Computed values

According to r²SCAN, ScTi4Ga5 [P4/mmm] has a magnetic moment of 0.04 μB per atom.

According to r2SCAN+SOC, FeSnAl [I4mm] (on the lattice of FeGaAl) has a magnetic moment of 0.33 μB per atom.

According to r2SCAN+SOC, MnRh2In [P4/mmm] (-2% biaxial strain in the (001) plane) has a magnetic moment of 1.15 μB per atom.

According to PBEsol+SOC, Hf4CrC2Te [P-6m2] has a magnetic moment of 0.31 μB per atom.

According to HSE, RbNaMnH6 [F-43m] has a magnetic moment of 0.33 μB per atom.

At the r2SCAN+rVV10 level, Fe6IrAl [R-3m] shows a magnetic moment of 2.13 μB per atom.

According to r2SCAN-L, Ni2Au [P-3m1] has a magnetic moment of 0.42 μB per atom.

According to r²SCAN, Hf3Fe [P4/mmm] has a magnetic moment of 0.15 μB per atom.

At the r²SCAN level, FrCsMnF5 [Pmmm] shows a magnetic moment of 0.00 μB per atom.

According to GGA-PBEsol, Mn6C2O [Cmmm] has a magnetic moment of 1.35 μB per atom.

According to r²SCAN, Co3CuAl2 [P3m1] has a magnetic moment of 0.80 μB per atom.

At the r²SCAN level, Li5RhO4 [C2/m] shows a magnetic moment of 0.20 μB per atom.

At the GGA-PBEsol level, CaMn2O3 [Cmmm] (on the lattice of CaCu2O3) shows a magnetic moment of 1.10 μB per atom.

At the HSE level, Li2MnCl4 [I-42m] (+1.6% biaxial strain in the (001) plane) shows a magnetic moment of 0.71 μB per atom.

At the r²SCAN level, NaLiV3O7 [Fmmm] shows a magnetic moment of 0.00 μB per atom.

At the r²SCAN level, Ti4Fe2IrRh [P4/mmm] shows a magnetic moment of 0.20 μB per atom.

According to r²SCAN, Fe2Co2Sn [R-3m] has a magnetic moment of 1.81 μB per atom.

According to DFT-LDA, RuIrCo [P3m1] has a magnetic moment of 0.46 μB per atom.

At the HSE level, Nb2CrMn3Ru6 [C2/m] shows a magnetic moment of 1.15 μB per atom.

At the HSE level, TaTi3O8 [R-3] shows a magnetic moment of 0.08 μB per atom.

According to rMS-RPBEl, BaNi4InO7 [F-43m] has a magnetic moment of 0.69 μB per atom.

According to HSE, Sc3Hf3MnTeSe [P-6] (spins alternating (10-10) planes) has a magnetic moment of 0.00 μB per atom.

According to HSE, Mg2MoInO6 [R3] (-1% biaxial strain in the (0001) plane) has a magnetic moment of 0.10 μB per atom.

According to BEEF-vdW, Ti2FeIr2CuGa2 [P-4m2] (-1.5% biaxial strain in the (001) plane, other dimensions held) has a magnetic moment of 0.14 μB per atom.

According to r²SCAN, TiBi2FeO6 [R-3] (-3% biaxial strain in the (0001) plane) has a magnetic moment of 0.40 μB per atom.

According to DFT-LDA, FeB2 [P6/mmm] has a magnetic moment of 0.00 μB per atom.

At the GGA-PBEsol level, Ti4Co8Sn3Si [R-3m] shows a magnetic moment of 0.49 μB per atom.

At the SCAN+rVV10 level, Cs2RbVOF5 [I4mm] shows a magnetic moment of 0.10 μB per atom.

At the rev-vdW-DF2 level, VSeTe [P-3m1] shows a magnetic moment of 0.28 μB per atom.

At the HSE level, Co5CuIn6 [Cmmm] shows a magnetic moment of 0.63 μB per atom.

At the r²SCAN level, Sr3CuRuO6 [C2/c] shows a magnetic moment of 0.23 μB per atom.

According to DFT-LDA, Ni2CoCuIn2 [P3m1] (+3% biaxial strain in the (0001) plane) has a magnetic moment of 0.09 μB per atom.